Calculations on hexagonal WSi2 (uniaxial strain ε = +1% along [0001]) with DFT (r2SCAN) yield a median energy of optical transitions of 3.361 eV, a strain energy per atom of 1.454 meV atom⁻¹ and a uniaxial stress σ (positive in tension) of 3.482 GPa. Calculations on YCuO3 [R-3c] ((0001) biaxial strain, ε = +1.6%) with DFT (r2SCAN) yield a density of states N(E) averaged over approximately EF ± 0.2 eV of 0.242 states/eV per atom, a strain energy per atom of 5.938 meV atom⁻¹ and a direction-averaged in-plane stress σip (positive for tension) of 5.504 GPa. With hybrid DFT (HSE06), we obtain for Zr3GaC [Pm-3m] a calculated E_gap of 0.00 eV. With DFT (PBEsol), we obtain for NaZnAsO4 [I-4] a volume per atom of 14.5 Å^3/atom. With DFT (PBEsol), we obtain for K4Na2PBi [P-6m2] (using the K4Na2AsBi cell parameters) a Hill shear modulus of 8.47 GPa, an E_Hill of 21.15 GPa, a C11 of 27.09 GPa, a C12 of 10.99 GPa, a C13 of 6.27 GPa and a C33 of 25.45 GPa. With LAK, we obtain for CsTiSe2 [C2/c] ((100) biaxial strain, ε = -2%) a largest on-site spin moment of 0.884 μB. Calculations on CuBiO2 [P2_1/m] ((001) biaxial strain, ε = -0.75%) with DFT (PBEsol) (remark: doubtful) yield a static εr of 24.7. With DFT (r2SCAN), we obtain for UAsS [I4/mmm] a density of states N(E) averaged over approximately EF ± 0.2 eV of 0.937 states/eV per atom, an electron spin polarization in an energy window around EF of 77.09 % and a largest on-site spin moment of 2.341 μB. As measured, UAsS (ZrSiS type, P4/nmm) has an ordered moment of 1.2 μB (for U). With mBEEF, we obtain for CdH12TeO9 [R3] (pressurized to 3 GPa) a calculated minimum direct band gap of 5.061 eV. Calculations on CuTi2Sb3 [P-4m2] with DFT (PBEsol) yield a density of states N(E) averaged over approximately EF ± 0.2 eV of 0.773 states/eV per atom. Calculations on AgCr4MnSe8 [F-43m] (-2.4% (001) biaxial strain, out-of-plane dimension fixed) with PBEsol+DMFT yield a largest long-lived d-shell local moment in the paramagnetic state of 4.129 μB and a max. instantaneous d moment of 4.218 μB. Calculations on TlPdF3 [Pm-3m] with TM yield an E_form of -1.50 eV/atom.